Mg3V2O8 (Cmce)
functional: PBEsol
remark: without LO-TO splitting
highest zone-center phonon: 911 cm⁻¹

ZnSnCl6 (R-3)
functional: r²SCAN
electron effective mass: 0.55 electron masses

nine-layer rhombohedral BaRuO3, +1.6% axial strain along [0001] at fixed cross-section
functional: HSE06
computed band gap: 0.00 eV

Co4HfZrGe4 (Cmmm)
functional: PBEsol
bulk modulus: 181 GPa

Cs2HgPo2 (C2/m)
functional: HSE06
computed band gap: 1.45 eV

Pd2AgZn (Fm-3m)
functional: HISS
computed band gap: 0.00 eV

BaLaIr (P3m1)
functional: HSE06
lowest optical phonon at the zone centre (negative if imaginary): 67.99 cm⁻¹

Zn2SnSiO6 (R3)
functional: rigid-ion Morse (force field)
shear modulus (Hill average): 95.91 GPa
Young's modulus (Hill average): 250.9 GPa
elastic constant C11: 372.4 GPa
elastic constant C12: 146.9 GPa
elastic constant C13: 135.4 GPa
elastic constant C33: 378.9 GPa